| compound | space group | method | N(E_F) [per eV per atom] |
|---|---|---|---|
| Na4Ce3SnS8 | R-3m | r2SCAN meta-GGA | 0.98 |
| ordered YGa0.5Al1.5 | Pmm2 | r2SCAN meta-GGA | 0.38 |